First-principles data

compound & symmetry & case & method & remark & highest Γ-point phonon frequency [cm^-1] \\
\hline
Si2GeSn & P3m1 & -2.25% uniaxial strain along [1-100], other dimensions held & PET-OMAD-S (machine-learned potential) & without LO-TO splitting & 453 \\
WSeTe & - & ultrathin sheet, in-plane ε$_{xx}$ = ε$_{yy}$ = +1.2% & rev-vdW-DF2 & without LO-TO splitting & 270 \\